Computed values

N on O's site with added F near the interface of amorphous SiO2 on amorphous InGaZnO4 (model 2) (1.5 Å into the amorphous InGaZnO4 from interface 1) was studied in TASK (remark: one site in one model; a metastable level in HSE06; the glass itself may hold the carrier; the defect moves or rebonds away from this site; includes a wider rearrangement of the stack; an unsure charge correction; its depth differs with its charge; the same calculation in HSE06 missed its lab check), where its transition level above valence band of amorphous InGaZnO4 (+3/+2) equals 0.84 eV.

Within TASK, Sn on Ga's site with added F near the interface of amorphous Al2O3 on amorphous InGaZnO4 (0.6 Å into the amorphous InGaZnO4 from interface 1) (remark: one site in one model; one charge is only metastable; the passivant doesn't stay bonded at the defect; includes a wider rearrangement of the stack; its depth differs with its charge; the same calculation in HSE06 missed its lab check) is found to have a transition level above valence band of amorphous InGaZnO4 (+1/0) of -1.98 eV.

Within hybrid DFT (HSE06), Cu_Ga defect near the interface between amorphous HfO₂ and the amorphous InGaZnO₄ beneath it (3.1 Å into the amorphous InGaZnO4 from interface 1) (remark: one site in one model) is found to have a transition level above valence band of amorphous InGaZnO4 (0/-1) of 1.31 eV.